Calculated properties

## LuB2C(100) slab (Pbam, #55), film 13.3 angstroms in thickness
r²SCAN results
surface formation energy: 2.75 J m⁻²

## CsLaTe2 (R3m, #160)
PBE0 results
calculated max. energy gap near E_F: 3.185 eV
calculated HOMO-LUMO energy gap ΔE_HL: 3.185 eV

## hexagonal UPt3
PBEsol+SOC results
remark: doubtful
density of states within about 0.2 eV of the Fermi energy: 1.753 states/eV per atom
largest atomic spin magnetic moment: 0.835 μ_B
maximum absolute local orbital moment: 1.306 μ_B
expt.: ordered moment = 0.02 μB (single crystal, for U, approximate, neutron diffraction)

## PtV2Te6, Sb replacing Te (next to 1 Pt and 2 V) in a sheet, substitution level 1/18
r²SCAN results
density of states within about 0.4 eV of the Fermi energy: 0.451 states/eV per atom
spin polarisation near the Fermi level: 38.69 %
largest atomic spin magnetic moment: 1.976 μ_B

## MoAl4 (Cm, #8), Pt replacing Mo (10-fold site), substitution level 1/6
HSEsol results
density of states within about 0.4 eV of the Fermi energy: 0.216 states/eV per atom

## ordered Hf0.5Ti0.5Se1.5Te0.5 (Pm, #6), neutral Hf vacancy, 24-atom supercell, elemental reference states
optB88-vdW results
remark: doubtful: it includes the strain energy of another functional's geometry
ΔE_f: 5.32 eV

## Sc2HfPd3Ge3(110) slab (Amm2, #38), film 5.5 angstroms in thickness
PBEsol results
workfunction: 3.97 eV

## NbCr (Pm-3m, #221), neutral Nb vacancy, Cr-rich environment, 32 atoms per supercell
PBEsol results
ΔE_f: 4.79 eV

## CaGaBSnO6 (R3, #146)
HISS results
direction-averaged hole mass m_h (harmonic mean): 1.305 mₑ
Hill shear modulus: 55.14 GPa
Young's modulus (Voigt–Reuss–Hill average): 142.5 GPa
frequency of the highest optical mode at Γ in the computed cell: 1171 cm-1
Poisson's ratio (Voigt–Reuss–Hill average): 0.292
longitudinal wave speed c_L in a polycrystal: 6.331 km/s

## ZrMoN2 (R-3), Hf substituting for Zr (site 2 of 2), 1 in 12
r²SCAN results
a-axis lattice constant: 5.150 Å
c lattice constant: 17.39 Å
average nearest-neighbor distance at the 6-coordinate dopant site: 2.229 Å
change in average atomic volume: -0.168 %

## CdHg2Te3(010) slab (Cc, #9), film 20.7 angstroms in thickness
PBEsol+D3 results
E_vac − E_CBM: 4.55 eV

## CaCuAs (P-6m2, #187), neutral O interstitial, simulation box of 24 atoms
LDA results
density of states within about 0.4 eV of the Fermi energy: 0.253 states/eV per atom

## A15 Mo3Sn (Pm-3n, #223), Na replacing Sn, substitution level 1/8
PET-OMat-S (machine-learned potential) results
substitution energy: 3.31 eV

## La2Ru2Al(100) slab (Immm, #71), film 4.0 angstroms in thickness
HSE06 results
workfunction: 2.74 eV

## ordered Sc2In0.5Al0.5, slab cut parallel to the (11-20) plane, ~7 Å thick, outermost Al replaced by Cd
r²SCAN results
workfunction: 3.89 eV

## YZr5Zn6 (Immm, #71)
r²SCAN results
heat of formation: -0.31 eV/atom

## MgSnO2 (Pmm2, #25), 2D form, 1-layer slab
r2SCAN+rVV10 results
mean nearest-neighbour distance: 2.040 Å
thickness t measured between outermost atomic centres: 2.320 Å
a-axis lattice constant: 3.890 Å
lattice constant b: 11.26 Å

## ordered Mg0.375Cd0.375Zn0.25O (Amm2, #38), neutral Mg-on-Cd antisite defect (site 2 of 2), 32-atom supercell, elemental reference states
r²SCAN results
ΔE_f: -3.17 eV

## Zr4Ti2NbN7 (R-3m), Sc substituting for Zr (site 2 of 2), 25% Sc
HSE06 results
density of states within about 0.4 eV of the Fermi energy: 0.282 states/eV per atom

## Zr5Ru4Ni(110) slab (P4/mmm, #123), film 4.5 angstroms in thickness
r2SCAN+rVV10 results
workfunction: 4.00 eV

## AgSb2F12 (P-1, #2), 2D form, 1-layer slab
LDA results
density of states within about 0.2 eV of the Fermi energy: 0.365 states/eV per atom

## AgBSe2(110) slab (I-42d, #122), film 10.0 angstroms in thickness
PET-MAD-S 1.6+D3(BJ) (machine-learned potential) results
surface formation energy: 0.38 J m⁻²

## Pt2AgS4 (P2/m, #10), As replacing S (next to 2 Ag and 2 Pt), substitution level 1/16
M11 results
calculated max. energy gap near E_F: 4.946 eV
calculated HOMO-LUMO energy gap ΔE_HL: 4.946 eV
net magnetic moment of the simulation cell (spin only): 1 μ_B
largest atomic spin magnetic moment: 0.345 μ_B

## ordered ZrSe0.75Te1.25 (Pm, #6), 2D form, layer count 2
LDA results
density of states within about 0.2 eV of the Fermi energy: 0.219 states/eV per atom